Formula	Method	Remark	Solute segregation energy from the preferred site in bulk molybdenum (negative for binding) [eV]
O diffusion along the Σ5 (001) twist grain boundary in bcc Mo	r²SCAN	this method missed its lab check	-2.70